crystal, case, functional, remark, result
"step AlH3I* + Cu* -> AlH2I* + CuH* over Al/Cu-terminated η2-CuAl(001), axes b < c < a", -, optB88-vdW//rev-vdW-DF2, this method puts whole depositions too far uphill, ΔEr (each adsorbed species calculated separately) -0.25 eV
*CCCHCHCO → *CCHCHCC + *O over Rh(100), -, RPBE//rev-vdW-DF2, not checked against measurements, ΔEr (each adsorbed species calculated separately) 0.42 eV
otherwise hydrogen-covered germanium (001)-(2×1) surface, "reaction GeH2* → Ge* + H2(g) (elimination from an adsorbed fragment; the group's H leaves with one of its own H atoms) bridging neighbouring atoms of two dimers in one row (Ge and Ge), 2.56 nm² slab cell", ωB97M-V//r2SCAN+rVV10, not checked against measurements, reaction energy to the separated products 0.68 eV; surface reaction energy excluding product desorption 0.65 eV; desorption energy of the volatile product 0.03 eV
CH3CH2OH(ads) → CH2CH2OH(ads) + H(ads) on Ir(111) at a PF3 precoverage of 2.9 nm⁻², simulation cell of 1.03 nm² in the surface plane, optB88-vdW//rev-vdW-DF2, not checked against measurements, ΔEr (each adsorbed species calculated separately) -0.10 eV
reaction H2* → 2 H* on Ru(10-15) precovered with 3.0 tmm per nm², "1.35 nm² cell, tmm: trimethylenemethane", rev-vdW-DF2, not checked against measurements; the search may have missed a lower arrangement of the layer, ΔEr (each adsorbed species calculated separately) -0.63 eV
"surface step Ta(N(CH3)2)5(NH3)* → Ta(N(CH3)2)4(NH3)* + N(CH3)2*, ε-TaN(10-11), N termination", -, rev-vdW-DF2, this method puts whole depositions too far uphill, ΔEr (each adsorbed species calculated separately) -2.98 eV
α-cristobalite SiO2(101) with a surface F concentration of 4.9 × 10¹⁴ atoms/cm², "etch step (*O)2SiF2 + CF3(g) → (*O)SiF2• + *OCF3 (CF3• breaking the Si-O back bond, from the O side; once the site has reacted with 1 HF), periodic slab with a lateral area of 1.63 nm²", RPBE//r2SCAN+rVV10, not checked against measurements; other bonds change too, E_rxn (product minus isolated reactants) 0.67 eV
AlHF* → AlF* + H* on the Al-terminated Ni2Al3(10-11) surface, -, r2SCAN+rVV10//rev-vdW-DF2, this method puts whole depositions too far uphill, ΔEr (each adsorbed species calculated separately) -0.17 eV
the reaction Ru(chd)(CO)3* → Ru(chd)(CO)2* + CO* on Al/Ru-terminated RuAl(110), "chd: 1,3-cyclohexadiene", optB88-vdW//rev-vdW-DF2, this method puts whole depositions too far uphill, ΔEr (each adsorbed species calculated separately) -0.83 eV
CH3CH2OH(ads) → CH2CH2OH(ads) + H(ads) on Mo(110) at a N(CH3)2 precoverage of 4.5 nm⁻², simulation cell of 1.12 nm² in the surface plane, RPBE//rev-vdW-DF2, "not checked against measurements; the layer rearranges into a higher form than its reference, and a lower one may exist", ΔEr (each adsorbed species calculated separately) 0.47 eV
otherwise H-passivated Si(111) surface, "reaction F* + H* → HF(g) (recombinative desorption) at two neighbouring top atoms (Si-F and Si-H), 1.15 nm² slab cell", rev-vdW-DF2//r2SCAN+rVV10, not checked against measurements, reaction energy to the separated products 3.27 eV
splitting of adsorbed SiBr2Cl2 into adsorbed SiBrCl2 and one bromine adatom on the silicon-terminated (210) face of HfSi (axis lengths b < c < a), -, r2SCAN+rVV10//rev-vdW-DF2, not checked against measurements, ΔEr (each adsorbed species calculated separately) -2.26 eV